Within GGA-PBEsol, LiHNb2O6 (R3) is found to have a hole mass (harmonic mean over directions) of 1.762 m_e.